Calculated properties

Formula  Case  Theory  Remark  Result
aqueous Y(OH)$_{2}$(H$_{2}$O)-OY(OH)$_{2}$(H$_{2}$O) + HCl reaction (Y–O cleavage, Y$_{2}$O$_{3}$ cluster model)  explicit solvation by 3 extra waters, 1 molar etchant in preassociated form, bond from metal to entering group formed first  ωB97M-V/SMD//B3LYP-D4  this method missed its lab check; includes the metal's uptake of water; the metal may hold too few waters; forms with a further bridge, which can be much lower, were left out  E$_{elec}$(RC) rel. to isolated reactants -213.0 kJ/mol; electronic energy of the Y–Cl bond-forming first transition state with respect to the separated reactants -199.2 kJ/mol; ΔE$_{el}$ of the intermediate vs. separated reactants (scissile bond intact, new non-aqua ligand on the metal) -216.3 kJ/mol; electronic energy change from the isolated reactants to transition state 2 (Y-O bond dissociation) -160.1 kJ/mol; ΔE$_{elec}$ of the product complex vs. separated reactants -175.3 kJ/mol
hydroxylated α-cristobalite SiO$_{2}$(101) (4.9 OH/nm², single silanols)  etch step (*O)2SiF2 + PF3(g) → (*O)SiF3 + *OPF2 (PF3 breaking the Si-O back bond; once the site has reacted with 1 HF), 1.63 nm² surface cell  RPBE//r²SCAN+rVV10  r2SCAN+rVV10 missed its lab check on barriers  activation energy E$_{a}$ with respect to the adsorbed reactant state 2.41 eV; ΔE‡ measured from the separated reactants 2.54 eV; reverse activation energy 1.14 eV; overall E$_{a}$ (max. rise from any state to a later state) 2.54 eV
C$_{6}$H$_{6}$(ads) layer on TiSi$_{2}$(131) (C54 phase, Si/Ti-term., a < b < c)  surface cell area 1.84 nm²  rev-vdW-DF2  not checked against measurements  coverage-averaged adsorption energy at 0.5/nm², per adsorbate, negative when stable -1.47 eV; coverage-averaged adsorption energy at 1.1/nm², per adsorbate, negative when stable -1.45 eV; coverage-averaged adsorption energy at 1.6/nm², per adsorbate, negative when stable -1.23 eV; coverage-averaged adsorption energy at 2.2/nm², per adsorbate, negative when stable -1.09 eV; coverage-averaged adsorption energy at 2.7/nm², per adsorbate, negative when stable -0.99 eV
the gas-phase dissociation [CuF]2 → CuF + CuF  -  CCSD(T)//ωB97X-D3(BJ)  not checked against measurements  bond dissociation energy at 0 K 1.97 eV